First-principles data

Ag3 Al4 Ni6 Rh3 [Cm] by MACE-MPA-0 (machine-learned potential) (remark: without LO-TO splitting) → highest optical phonon frequency at Γ 316 cm^-1
Co1 Si1 Ta1 [F-43m] by SevenNet-l3i5 (machine-learned potential) (remark: without LO-TO splitting) → highest optical phonon frequency at Γ 312 cm^-1